Calculated properties

- Rh(CH3)(PF3)2_ads on rhodium (100): RPBE//rev-vdW-DF2 (remark: the same calculation in rev-vdW-DF2 missed its lab check; a bond is so stretched that an adsorbate may be little more than its pieces) E_f [Rh(s)/CH4(g)/HF(g)/PH3(g)/H2(g) references] -2.60 eV
- wurtzite gallium nitride in P63mc, S on the N site paired with a Ga-site vacancy (S_{N}–V_{Ga}), charge +1, spin 3/2, about C3v symmetry, nucleus: Ga with 4 N at 1.94 to 1.98 Å, 4.95 Å from the atom with the most spin: PBEsol on HSE06 geometries (remark: the ground state is unsure; the isotropic part lacks core polarization) isotropic hf interaction constant a of ⁶⁹Ga -3.06 MHz, dipolar hyperfine coupling T(⁶⁹Ga) (A∥ = A_iso + 2T) 0.11 MHz
- reaction Al(CH3)* → Al* + CH3* on Al-terminated γ-TiAl(110) precovered with 15.3 Al per nm², 1.37 nm² cell: optB88-vdW//rev-vdW-DF2 (remark: the same calculation in rev-vdW-DF2 missed its lab check on clean surfaces' barriers) reaction barrier measured from the adsorbed reactant 0.74 eV, reverse activation barrier from the separately adsorbed products 0.78 eV, ΔEa,app (covered − clean), with gas-phase reference states -0.40 eV
- V_O + N near the interface of a-HfO2 on a-InGaZn4O7, 0.2 Å into the amorphous HfO2 from interface 1: HISS (remark: one site in one model; includes a wider rearrangement of the stack; the same calculation in HSE06 missed its lab check) (+4/+2) charge transition level above the a-InGaZn4O7 VBM 2.49 eV, (+1/-1) charge transition level above the a-InGaZn4O7 VBM 3.20 eV
- zinc-blende GaP in F-43m, O on P's site next to interstitial H, charge 0, C3v symmetry, local vibrational mode: the 3rd highest of 4, shared by the defect's O and H, 2-fold degenerate: PBEsol at r2SCAN's lattice (remark: the cell may be too small) harmonic vibrational frequency (64-site supercell, single k-point) 422 cm-1
- LaF3(0001), ligand transfer F* + SiHCl3 → Cl* + SiHFCl2, which hands Cl to a top La atom (originally bonded to 9 F), 1.33 nm² cell: rev-vdW-DF2//r2SCAN+rVV10 (remark: r2SCAN+rVV10 missed its lab check on barriers; a higher saddle may lie on the way; other bonds change too) reaction barrier with respect to the adsorbed reactant 0.17 eV, transition-state energy relative to the separated reactants -0.37 eV, reverse activation energy from the adsorbed products 0.54 eV
- reaction Cu(P(CH3)3)(Cp)* → Cu(Cp)* + P(CH3)3* on Al-terminated θ-CuAl2(001) precovered with 16.4 H per nm², 1.83 nm² cell: harmonic transition-state theory on RPBE//rev-vdW-DF2 (remark: the surface itself rearranges; the layer rearranges into a higher form than its reference, and a lower one may exist; may include a further rebuilding of the surface; may be too fast, as any rise to the separated fragments isn't counted; the reactant is unbound in this method, so this means little) log10 k_fwd (s⁻¹) at 200 °C 8.4, log10 k_fwd (s⁻¹) at 300 °C 9.2, log10 k_fwd (s⁻¹) at 400 °C 9.7
- C in Fd-3m, Al on C's site next to O on C's site, charge 0, spin 1/2, about Cs symmetry, nucleus: O with 2 C at 1.45 Å and 1 Al at 1.71 Å, part of the defect, 2.09 Å from the atom with the most spin: HSE06 isotropic part of the ¹⁷O hyperfine tensor -179 MHz, axial component of the ¹⁷O hyperfine tensor, (A∥ − A_iso)/2 -13.0 MHz, ¹⁷O NQCC -11.0 MHz, electric field gradient asymmetry parameter 0.77, spin density integrated over the atom's Voronoi cell 0.090 electrons, s-projected spin magnetization within the atom's PAW sphere 0.018 electrons
- H3O⁺-assisted cleavage of the Si–O bond by H3PO4 in water for the Si(OSiH3)2F-OSiH3 cluster model of SiO2, 3 further explicit waters, etchant at 1 mol/L, its parts already together, associative path: r2SCAN-D4/SMD//B3LYP-D4 (remark: this method missed its lab check) Gibbs energy of activation at 25 °C taken as the largest increase from the reactants or any preceding minimum 70.4 kJ/mol, log₁₀(k_TST/s⁻¹) per bond (25 °C, [preassociated etchant] = 1 M) 0.5
- I-covered Ir(100) at a coverage of 10.2 I atoms/nm², starting from the clean surface, 1.18 nm² cell: r2SCAN+rVV10 (remark: a rebuilt layer, which a real surface needn't reach) back bonds broken per computational cell 8
- gas-phase dissociative electron attachment e⁻ + SeMe(tBu) → SeMe + tBu⁻: CCSD(T)//ωB97X-D3(BJ) (remark: not checked against measurements) reaction threshold energy from thermochemistry at 0 K 2.56 eV
- subsurface interstitial B under the W(100) surface, 1.2 B atoms/nm², most stable site up to 2.15 Å deep: rev-vdW-DF2 (remark: a host atom moved far off its site) lowest of the three B normal-mode frequencies in a rigid host 392 cm-1, middle of three vibrational eigenfrequencies with only the B atom free to move 538 cm-1, frozen-host frequency of the hardest of the three vibrational modes of the boron atom 646 cm-1
- bare Ge(100), with buckled dimers (p(2×2)), surface Ge atom (bonded to 3 Ge, and to N of the adsorbate; 0.5 Å below the adsorbate-free surface's top heavy atom; one of 2 alike) beside the adsorbed product of the step Ti(NMe2)4 → Ti(NMe2)3* + NMe2*, coverage 0.78 per nm²: r2SCAN on r2SCAN+rVV10 geometries (remark: the product may have lower forms) ground-state Bader charge of Ge 0.52 e, Bader charge of Ge with the core hole (hole charge included) 0.27 e, peak-to-peak variation of the initial-state germanium 3d5/2 shift among like atoms 0.23 eV
- baddeleyite (zirconia), N interstitial (N_{i}), net spin 1 μB at charge 0 and 0 μB at charge -1, in a metastable form at charge 0: r²SCAN (remark: one charge is never the lowest (negative U); such values missed their lab check) emission linewidth at 0 K for electron capture by the 0 charge state 0.52 eV
- dried amorphous SiO2, with strained, exposed Si and 1.4 free OH per nm², C atom (bonded to 2 H, O and C; one of 3 alike) of intact adsorbed (3-aminopropyl)triethoxysilane, coverage 0.69 per nm²: r2SCAN+rVV10 (remark: one small patch, and a learned potential made the glass; the surface is metastable, as it has a lower form) length of the shortest carbon–hydrogen bond 1.09 angstrom, max. C-H bond distance 1.10 angstrom, interatomic distance between bonded C and O atoms 1.43 angstrom, C–C bond length 1.51 angstrom, height above the topmost non-hydrogen atom of the adsorbate-free surface 2.5 angstrom
- Si0.5Ge0.5(100) with the buckled-dimer p(2×2) reconstruction, originally bare, with an adsorbed HF density of 6.5 nm⁻², 1.23 nm² cell: HSE06//r2SCAN+rVV10 (remark: a rebuilt layer, which a real surface needn't reach; one random arrangement of the alloy; r2SCAN+rVV10 missed its lab check on level shifts) E_VBM − E_vac for the upper half of the slab -6.22 eV, vacuum-referenced CBM projected on the upper half of the slab -4.21 eV
- Si dangling bond (backed by three N) with the Si replaced by Al, near the interface of Si3N4 on the polar faces of GaN, 1.0 Å into the amorphous Si3N4 from interface 2, the N face, (000-1), of GaN against Si3N4: HSE06 (remark: one site in one model; a hybrid's energy for a metal is a doubtful reference; not checked against measurements) passivation reaction energy (negative if exothermic) exchanging atoms with fcc Al and Si (Fermi level at mid-gap of GaN) -0.48 eV
- Cu (copper) in Fm-3m, substitutional Ti-F pair (both on Cu sites), 108-site supercell, 4.43 Å apart, on lattice sites 4.37 Å apart, sharing 1 host neighbour: r²SCAN nearest F–Cu separation 2.20 angstrom, displacement of F from the ideal lattice site 0.44 angstrom
- rhombohedral (R3m) InGaZnO4 in which 4% of the Ga is replaced by W ([W] = 4.9×10²⁰ cm⁻³), crystal with Ga and Zn in separate layers, periodic array of neutral dopants, at the undoped r2SCAN lattice, site symmetry 3m, no spin-orbit coupling: LAK on r2SCAN geometries (remark: not checked against measurements; another form is close in energy, and other methods may prefer it) penetration of the Fermi level into the rigid conduction band of the undoped host filled with as many electrons 0.762 eV, density of states at the Fermi energy for a rigid-band model of the pristine host with equal electron density 1.2e+21 per eV per cm³
- zircon (ZrSiO4), P on the Si site paired with a Zr-site vacancy (P_{Si}–V_{Zr}), charge 0, spin 1/2, about C1 symmetry: PBEsol on HSE06 geometries (remark: this charge is never the stable one) summed spin population Σρ(O) 1.02 electrons, summed spin population Σρ(P) 0.00 electrons, summed spin population Σρ(Si) -0.01 electrons, summed spin population Σρ(Zr) -0.01 electrons
- additional rhodium atom in the amorphous LaAlO3 matrix, charge +1, mean over cells: r²SCAN (remark: a learned potential made the glass) Rh Bader charge, initial configuration of migration 0.45 e, total spin magnetic moment at the initial NEB endpoint 0.0 μ_B, dNN(Rh) in the initial state of migration 2.04 angstrom, strain energy of the amorphous host at the initial state of the hop 1.60 eV
- ordered AlSb0.75As0.25 in P-43m, I on the As site (I_{As}), an ordered alloy: DD-RSH-CAM distance between I and its nearest neighbor Al in the +1 charge state 2.84 angstrom, off-center displacement of I (charge state +1) 0.06 angstrom, distance between I and its nearest neighbor Al in the 0 charge state 2.84 angstrom, off-center displacement of I (charge state 0) 0.07 angstrom
- gas-phase ion-pair formation e⁻ + W(vtms)(CO)4 → W(CO)4⁻ + SiMe3(vinyl)⁺ + e⁻, vtms: vinyltrimethylsilane: B2GP-PLYP-D3(BJ)//ωB97X-D3(BJ) (remark: not checked against measurements) reaction threshold energy from thermochemistry at 0 K 9.41 eV
- TiSi2 (titanium disilicide) in Cmcm, vacancy-assisted Pd migration, on Ti's site, paired with a vacancy of Ti, axes a < c < b: optB86b-vdW on r2SCAN geometries (remark: not checked against measurements; activation energies built on it missed their lab check) energy barrier for migration parallel to [001] 3.95 eV, upper bound on the migration barrier within the (010) plane 4.62 eV, Em (3D), upper bound 5.93 eV, E_saddle,max (solute hops) − E_min (solute–vacancy pair) 3.95 eV